Computed values

non-crystalline Si3N4 with 4.3 surface NH2 and 4.3 surface NH per square nanometer, reaction [C5H7O2]* + Ru(tmm)(CO)3 → [C5H7O2]Ru(tmm)(CO)2* + CO (Ru(tmm)(CO)3 = tricarbonyl(trimethylenemethane)ruthenium) at a full inhibitor layer of acetylacetone (enol) (bound by Hacac + NH2* → C5H7O2* + NH3; 3.4 per nm²), 1.16 nm² supercell, gas pressure 10 Pa
functional: transition-state theory on r2SCAN+rVV10
remark: not checked against measurements; from a constrained structure, not a true saddle; its edge-sharing tetrahedra may be unusually reactive; one patch of a glass that a learned potential made; the slab has a lower form; with estimated vibrations
log10 of the net rate per site in s⁻¹, ignoring competing reactions (150 °C): -17.7
log10 of the net rate per site in s⁻¹, ignoring competing reactions (250 °C): -14.3
log10 of the net rate per site in s⁻¹, ignoring competing reactions (350 °C): -12.0

bare Cu(110) surface, reaction [C4H9S]* + Hf(NMe2)4 → NMe2* + [C4H9S]Hf(NMe2)3 (Hf(NMe2)4 = tetrakis(dimethylamido)hafnium) at a full inhibitor layer of butanethiol (bound by BuSH → C4H9S* + ½ H2; 5.6 per nm²), less one molecule per cell,, 1.08 nm² supercell, gas pressure 10 Pa
functional: transition-state theory on optB88-vdW//r2SCAN+rVV10
remark: not checked against measurements; a higher saddle may lie on the way; a surface atom is drawn up, over an unknown barrier; an inhibitor lifts off the surface, over an unknown barrier; from a constrained structure, not a true saddle; the true top may be higher; with estimated vibrations
log10 of the net rate per site in s⁻¹, ignoring competing reactions (150 °C): -20.4
log10 of the net rate per site in s⁻¹, ignoring competing reactions (250 °C): -17.5
log10 of the net rate per site in s⁻¹, ignoring competing reactions (350 °C): -15.6

Cu2O(100) with 5.6 bridging OH per nm² (a model of copper's native oxide), reaction Hf(NMe2)4 → Hf(NMe2)3* + NMe2* (Hf(NMe2)4 = tetrakis(dimethylamido)hafnium) at a full inhibitor layer of butylphosphonic acid (bound by BuPO3H2 + OH* → PC4H10O3* + H2O; 5.6 per nm²), 1.43 nm² cell, gas at 10 Pa
functional: transition-state theory on rev-vdW-DF2//r2SCAN+rVV10
remark: not checked against measurements; a surface atom is drawn up, over an unknown barrier; an inhibitor lifts off the surface, over an unknown barrier; from a constrained structure, not a true saddle; includes a rearrangement of the surface; its electronic state is in doubt; the final products' energy is unknown; with estimated vibrations
log10 of the net rate per site in s⁻¹, ignoring competing reactions (150 °C): -70.4
log10 of the net rate per site in s⁻¹, ignoring competing reactions (250 °C): -57.9
log10 of the net rate per site in s⁻¹, ignoring competing reactions (350 °C): -49.4

bare TiN(100), reaction Ru(PhEt)(Et-chd) → Ru(PhEt)* + Et-chd* (Ru(PhEt)(Et-chd) = (1-ethyl-1,4-cyclohexadiene)(ethylbenzene)ruthenium) at a full inhibitor layer of butanal (bound by butanal → C4H7O* + ½ H2; 5.6 per nm²), less one molecule per cell,, 1.78 nm² cell, gas at 10 Pa
functional: transition-state theory on r2SCAN+rVV10
remark: not checked against measurements; a structure isn't fully relaxed; from a constrained structure, not a true saddle; the final products' energy is unknown; with estimated vibrations
log10 of the net rate per site in s⁻¹, ignoring competing reactions (150 °C): -52.5
log10 of the net rate per site in s⁻¹, ignoring competing reactions (250 °C): -42.7
log10 of the net rate per site in s⁻¹, ignoring competing reactions (350 °C): -36.0